Calculated properties

RPBE//rev-vdW-DF2 gives the conversion of adsorbed CH3C(C)C(CH)CH2 and adsorbed oxygen into adsorbed CH3C(C)C(C)CH2 and adsorbed OH on Ru(10-15) (remark: not checked against measurements) a Δ_rE for separately adsorbed species of -0.50 eV.

r²SCAN gives an O atom (bonded to 3 In and 1 Ga at 2.13 to 2.20 Å) in amorphous In-Ga-Zn oxide (In:Ga:Zn = 5:1:3) (defect-free, quenched sample 4) (remark: such values missed their lab check; a learned potential made the glass) a C_Q (e²qQ/h) of ¹⁷O of -1.79 MHz and a quadrupolar asymmetry parameter η_Q of 0.29.

harmonic transition-state theory on r²SCAN+rVV10//rev-vdW-DF2 gives surface decomposition of SiClI2* to SiI2* + Cl* on the Si termination of tetragonal-phase MoSi2(112) (remark: the same calculation in rev-vdW-DF2 missed its lab check on barriers; the saddle is mainly another motion than the bond's breaking) a log10 of the forward rate constant in s⁻¹ at 200 °C of 9.8, a log10 of the forward rate constant in s⁻¹ at 300 °C of 10.2 and a log10 of the forward rate constant in s⁻¹ at 400 °C of 10.5.

RPBE//r²SCAN+rVV10 gives an inhibitor layer of trimethoxy(propyl)silane (bound by Si(nPr)(OMe)3 → SiC5H13O2* + CH3O*) on clean TiN(100) surface (1.78 nm² supercell) (remark: r2SCAN+rVV10 missed its lab check on layers' densities and losses; its electronic state is in doubt) a saturation coverage, until sites run out or further molecules gain over 0.5 eV less than the first of 1.1 molecules per nm².

r²SCAN+rVV10 gives monoclinic (P21/c) ZrO2 with Ce on 6.25% of the cation sites (clamped to the polar phase's (001) plane at -3% biaxial strain, in its own lowest orientation, one quasi-random Zr30Ce2O64 cell) (remark: the monoclinic phase is strongly distorted) a theoretical density of 6.105 g cm⁻³ and an effective polar optical phonon frequency of 343 cm⁻¹.

RPBE//rev-vdW-DF2 predicts that cyclo[CH(SiCl)CHCHCHCH]* on Si-terminated RhSi(011) (MnP structure, b < a < c) (remark: the same calculation in rev-vdW-DF2 missed its lab check) has an E_f (vs. HCl(g), SiH4(g), CH4(g), H2(g)) of 5.29 eV.

ωB97M-V/SMD//B3LYP-D4 predicts that Si–Ge bond oxidation by aqueous HO2⁻ in the Si(OSiH3)(GeH3)2-GeH3 cluster model of native-oxide-covered SiGe (stepwise oxidation mechanism, 3 additional explicit waters, etchant concentration 1 mol/L) (remark: this method missed its lab check; rough, as its top isn't a saddle; ωB97M-V's barriers for Ge and SiGe are far above those from measured etch rates) has a Gibbs free energy barrier at 25 °C (largest rise from the reactants or any preceding minimum) of 24.5 kJ/mol and a log10 of the pseudo-first-order Eyring rate constant per bond in s⁻¹ at 25 °C and 1 mol/L etchant of 8.5.

PBEsol + Boltzmann transport with a constant mean free path gives PtLuAs [P63/mmc] (r2SCAN lattice parameters and atomic positions) (remark: the same calculation in r2SCAN missed its lab check; so anisotropic that a polycrystal's value can lie far from the mean) a Hall carrier concentration n_H at 295 K (from the magnitude of the mean R_H) of 1.17 ×10²² cm⁻³ and a μ_H/λ at 295 K (mean free path λ in nm) of 1.96 cm² V⁻¹ s⁻¹.

r²SCAN predicts that an O atom (bonded to 2 In and 2 Ga; 2.75 Å from the defect) at an O vacancy holding one H (charge +1; as H on metal; the missing O was bonded to 3 In and 1 Zn; nearest metals Zn at 2.0 Å, In at 2.0 Å, In at 2.7 Å, In at 3.1 Å and Ga at 3.3 Å) in a-InGaZnO4 model prepared by cooling at 3 K/ps (remark: not checked against measurements; a learned potential made the glass; without the cell's charged background, about 0.2 eV higher per unit of positive charge; with the core hole its sign may differ) has an initial-state oxygen 1s core-electron binding energy minus its mean value in the film without defects of -0.17 eV and a defect-induced initial-state shift in the O 1s binding energy of the same atom of 0.03 eV.

PBEsol predicts that scandium-doped zinc blende GaN, 41.7 at.% on the cation sublattice (stress-free, Ga28Sc20N48 SQS supercell, one configuration) has a lattice parameter a of 4.644 Å.

r²SCAN+rVV10 gives the etch step (*O)3Si(CH3) + H2O(g) → (*O)3Si(OH) + CH4(g) (H2O replacing CH3) on hydroxylated α-cristobalite SiO2(101) (4.9 OH/nm², single silanols) (1.63 nm² surface cell) (remark: this method missed its lab check on barriers) a forward barrier from the adsorbed state of 2.30 eV, an E_TS (relative to separated reactants) of 1.58 eV and a reverse activation energy relative to the adsorbed products of 2.94 eV.

HSE06 predicts that a W interstitial defect (W_{i}) in aluminium arsenide (AlAs) (remark: a lower state may be missing; this method missed its lab check on levels) has a no-phonon line energy for hole trapping by the defect in charge state 0 of 1.13 eV, an E_rel (h⁺ capture at q = 0) of 0.18 eV, an average phonon energy for hole capture in charge state 0 of 39 meV, a Huang–Rhys factor (lower bound) for hole capture in the 0 charge state of 4.7, a ΔE_b (classical, nonradiative hole capture, q = 0) of 1.21 eV and a free-to-bound emission peak (radiative hole capture, initial q = 0) of 0.95 eV.